Simulation summary

Task: estimate the DFT-HSE06 result for Ca5As3 (space group P63/mcm, #193).
Answer: calculated band gap 0.0 eV

Task: estimate the G0W0 with spin-orbit coupling result for InGa2AlO6 (space group Pna21, #33).
Answer: calculated band gap 5.0 eV

Task: estimate the DFT-r2SCAN result for Rb3MgAu10 (space group P2/m).
Answer: calculated band gap 0.0 eV

Q: What does DFT-HSE06 give for GeSb2S4 (space group R-3m)?
A: The calculated band gap is 0.8 eV.

Task: estimate the DFT-HSE06 result for Sr2TiGeO6 (space group Fm-3m, #225).
Answer: calculated band gap 4.4 eV

Task: estimate the DFT-r2SCAN result for Ba4Ir3O12 (space group R-3m, #166).
Answer: calculated band gap 0.2 eV

Task: estimate the HSEsol result for MgSiSb2 (space group I-42d).
Answer: calculated band gap 1.4 eV

Task: estimate the DFT-r2SCAN result for Hf3NbC4 (space group Cmmm).
Answer: calculated band gap 0.0 eV

Task: estimate the DFT-r2SCAN result for Th2Ir2Pt4Ga (space group P-1, #2).
Answer: calculated band gap 0.0 eV

Task: estimate the DFT-r2SCAN result for RhCu9Al8 (space group R-3m, #166).
Answer: calculated band gap 0.0 eV

Q: What does DFT-HSE06 give for Rb2MgSiS4 (space group I-42m, #121)?
A: The calculated band gap is 4.8 eV.

Task: estimate the DFT-HSE06 result for Bi2Te3 (space group Fddd, #70).
Answer: calculated band gap 0.5 eV
Experimentally, Bi2Te3 (tetradymite-type, R-3m) has a band gap of 0.13 eV (300 K).

Q: What does DFT-HSE06 give for CuMgHgAlTe4 (space group I-4, #82)?
A: The calculated band gap is 1.7 eV.

Q: What does DFT-r2SCAN give for HfTa2O7 (space group Cm, #8)?
A: The calculated band gap is 3.4 eV.

Q: What does HSEsol give for OsSeS (space group Pca21)?
A: The calculated band gap is 0.8 eV.

Task: estimate the r2SCANh result for Mg11PdW12O48 (space group P2).
Answer: calculated band gap 2.6 eV